Simulation summary

| formula | theory | remark | result |
|---|---|---|---|
| single Au adatom on 1.5%-biaxially-tensile-strained monolayer MoS2 | transition-state theory on r2SCAN+rVV10 | this method missed its lab check on barriers; the prefactor is assumed, and may be tenfold off; only a scale, as the barrier is under 3 kT | k_hop per path along the easiest direction (T = 25 °C) 3.9e+11 s⁻¹; k_hop per path along the easiest direction (T = 100 °C) 8.5e+11 s⁻¹; k_hop per path along the easiest direction (T = 250 °C) 2.3e+12 s⁻¹; k_hop per path along the easiest direction (T = 400 °C) 4.1e+12 s⁻¹ |
| a single H adatom on Au(100) | transition-state theory on PBEsol with r2SCAN+rVV10's prefactor | the same calculation in r2SCAN+rVV10 missed its lab check on barriers | k_hop per path along the easiest direction (T = 25 °C) 1.4e+10 s⁻¹; k_hop per path along the easiest direction (T = 100 °C) 5.9e+10 s⁻¹; k_hop per path along the easiest direction (T = 250 °C) 3.2e+11 s⁻¹; k_hop per path along the easiest direction (T = 400 °C) 8.3e+11 s⁻¹ |
| C monomer on Mo(211) | transition-state theory on PBEsol with r2SCAN+rVV10's prefactor | the same calculation in r2SCAN+rVV10 missed its lab check on barriers | k_hop per path along the easiest direction (T = 25 °C) 4.6e-06 s⁻¹; k_hop per path along the easiest direction (T = 100 °C) 0.021 s⁻¹; k_hop per path along the easiest direction (T = 250 °C) 320 s⁻¹; k_hop per path along the easiest direction (T = 400 °C) 67000 s⁻¹ |
| graphene-supported single V adatom | transition-state theory on r2SCAN+rVV10 | this method missed its lab check on barriers; only a scale, as the barrier is under 3 kT | k_hop per path along the easiest direction (T = 400 °C) 9.7e+10 s⁻¹ |
| one Mn atom adsorbed on O-covered TiN(111) (1 ML O at the positions of the next N plane) | transition-state theory on r2SCAN+rVV10 | this method missed its lab check on barriers; an idealized termination | k_hop per path along the easiest direction (T = 25 °C) 1.6e+06 s⁻¹; k_hop per path along the easiest direction (T = 100 °C) 3.6e+07 s⁻¹; k_hop per path along the easiest direction (T = 250 °C) 1.2e+09 s⁻¹; k_hop per path along the easiest direction (T = 400 °C) 8.9e+09 s⁻¹ |
| Na monomer on Pd(111) | transition-state theory on PBEsol | the same calculation in r2SCAN+rVV10 missed its lab check on barriers; only a scale, as the barrier is under 3 kT | k_hop per path along the easiest direction (T = 25 °C) 6.2e+11 s⁻¹; k_hop per path along the easiest direction (T = 100 °C) 7.1e+11 s⁻¹; k_hop per path along the easiest direction (T = 250 °C) 8.5e+11 s⁻¹; k_hop per path along the easiest direction (T = 400 °C) 9.3e+11 s⁻¹ |
| a single Pb adatom on Nb(110) | transition-state theory on PBEsol with r2SCAN+rVV10's prefactor | the same calculation in r2SCAN+rVV10 missed its lab check on barriers | k_hop per path along the easiest direction (T = 25 °C) 4.7e+08 s⁻¹; k_hop per path along the easiest direction (T = 100 °C) 2.1e+09 s⁻¹; k_hop per path along the easiest direction (T = 250 °C) 1.2e+10 s⁻¹; k_hop per path along the easiest direction (T = 400 °C) 3e+10 s⁻¹ |
| one Ag atom adsorbed on the Cu(111) slab with an applied equibiaxial tensile strain of 3% | transition-state theory on PBEsol with r2SCAN+rVV10's prefactor | not checked against measurements; only a scale, as the barrier is under 3 kT | k_hop per path along the easiest direction (T = 25 °C) 1.7e+11 s⁻¹; k_hop per path along the easiest direction (T = 100 °C) 2.5e+11 s⁻¹; k_hop per path along the easiest direction (T = 250 °C) 4.1e+11 s⁻¹; k_hop per path along the easiest direction (T = 400 °C) 5.3e+11 s⁻¹ |
| a single Ge adatom on Pt(100) | transition-state theory on r2SCAN+rVV10 | this method missed its lab check on barriers | k_hop per path along the easiest direction (T = 25 °C) 1.1e-05 s⁻¹; k_hop per path along the easiest direction (T = 100 °C) 0.037 s⁻¹; k_hop per path along the easiest direction (T = 250 °C) 400 s⁻¹; k_hop per path along the easiest direction (T = 400 °C) 69000 s⁻¹ |
| a single Ga adatom on monolayer 1T-HfS2 | transition-state theory on HSE06//r2SCAN+rVV10 with r2SCAN+rVV10's prefactor | the same calculation in r2SCAN+rVV10 missed its lab check on barriers; the program warned about an electronic state; may depend on the cell and k-mesh | k_hop per path along the easiest direction (T = 25 °C) 1.9e+10 s⁻¹; k_hop per path along the easiest direction (T = 100 °C) 4.7e+10 s⁻¹ |
| a single P adatom on bare GaN(10-10) | transition-state theory on PBEsol with r2SCAN+rVV10's prefactor | the same calculation in r2SCAN+rVV10 missed its lab check on barriers | k_hop per path along the easiest direction (T = 25 °C) 7.4e-08 s⁻¹; k_hop per path along the easiest direction (T = 100 °C) 0.00072 s⁻¹; k_hop per path along the easiest direction (T = 250 °C) 26 s⁻¹; k_hop per path along the easiest direction (T = 400 °C) 8700 s⁻¹ |
| a single Bi adatom on bare MgO(100) | transition-state theory on r2SCAN+rVV10 | this method missed its lab check on barriers; assumes that the spin changes freely along the path; the prefactor is assumed, and may be tenfold off; only a scale, as the barrier is under 3 kT | k_hop per path along the easiest direction (T = 100 °C) 6.7e+11 s⁻¹; k_hop per path along the easiest direction (T = 250 °C) 1.9e+12 s⁻¹; k_hop per path along the easiest direction (T = 400 °C) 3.6e+12 s⁻¹ |
| Fe monomer on Ru(10-10) | transition-state theory on PBEsol | the same calculation in r2SCAN+rVV10 missed its lab check on barriers; the saddle is unconfirmed | k_hop per path along the easiest direction (T = 25 °C) 1.3e+08 s⁻¹; k_hop per path along the easiest direction (T = 100 °C) 1.2e+09 s⁻¹; k_hop per path along the easiest direction (T = 250 °C) 1.5e+10 s⁻¹; k_hop per path along the easiest direction (T = 400 °C) 6.4e+10 s⁻¹ |
| Mn monomer on Mg(0001) | transition-state theory on PBEsol with r2SCAN+rVV10's prefactor | the same calculation in r2SCAN+rVV10 missed its lab check on barriers; only a scale, as the barrier is under 3 kT | k_hop per path along the easiest direction (T = 25 °C) 5.8e+11 s⁻¹; k_hop per path along the easiest direction (T = 100 °C) 7.1e+11 s⁻¹; k_hop per path along the easiest direction (T = 250 °C) 8.9e+11 s⁻¹; k_hop per path along the easiest direction (T = 400 °C) 1e+12 s⁻¹ |
| Pb monomer on Ir(100) | transition-state theory on r2SCAN+rVV10 | this method missed its lab check on barriers | k_hop per path along the easiest direction (T = 25 °C) 970 s⁻¹; k_hop per path along the easiest direction (T = 100 °C) 68000 s⁻¹; k_hop per path along the easiest direction (T = 250 °C) 8.6e+06 s⁻¹; k_hop per path along the easiest direction (T = 400 °C) 1.3e+08 s⁻¹ |
| Mg monomer on Fe(100) | transition-state theory on r2SCAN+rVV10 with RPBE's prefactor | this method missed its lab check on barriers | k_hop per path along the easiest direction (T = 25 °C) 2.2e+07 s⁻¹; k_hop per path along the easiest direction (T = 100 °C) 2.5e+08 s⁻¹; k_hop per path along the easiest direction (T = 250 °C) 3.8e+09 s⁻¹; k_hop per path along the easiest direction (T = 400 °C) 1.7e+10 s⁻¹ |